First-principles data

DD-PBE0 on HSE06 geometries run on tetragonal GeO2, Y-for-Ge substitution, charge +1, spin 1, about C2v symmetry, nucleus: Ge with 6 O at 1.79 to 1.94 Å, 1.94 Å from the atom with the most spin, mean of 2 alike finished: ⁷³Ge NQCC (eQV_zz/h) = 29.8 MHz, spin-up minus spin-down electron count in the atom's Voronoi cell = -0.009 electrons